Calculated properties

We ran DFT-r2SCAN on a Ge2Si≡Si• center near the interface of HfO2/SiO2 with Si0.75Ge0.25(001) coherently strained to Si (0.6 Å into the Si0.75Ge0.25 from interface 4, the lower (001) face of Si0.75Ge0.25 against SiO2, total charge -1, reaction: Si-H + H in a bond of the channel → bare Si + H2) (remark: one path at one site in one model; the bonds that change differ from those named; the same calculation in HSE06 missed its lab check) and found that its energy of the initial state relative to the neutral dangling bond alone, H2 in the gas and an electron at the conduction edge of Si0.75Ge0.25 is -0.67 eV, its energy of the transition state relative to the neutral dangling bond alone, H2 in the gas and an electron at the conduction edge of Si0.75Ge0.25 is 0.33 eV and its energy of the final state relative to the neutral dangling bond alone, H2 in the gas and an electron at the conduction edge of Si0.75Ge0.25 is 0.03 eV.